{"formula": "Cl/Si(001)-(2×1) with ε∥ = +1.5%", "case": "reaction GeH4(g) + Cl* → H* + GeH3Cl(g) (exchange with a surface group; the two bonds swap partners) at a surface Si atom, in-plane supercell area 2.44 nm²", "xc": "HSE06-D3(BJ)//r2SCAN+rVV10", "remark": "not checked against measurements", "transition-state energy relative to the adsorbed state [eV]": 1.54, "apparent activation energy (TS relative to the separated reactants) [eV]": 1.35, "activation energy of the reverse reaction starting from the adsorbed products [eV]": 1.26, "maximum uphill energy along the full pathway through desorption, from any state to any later one [eV]": 1.54}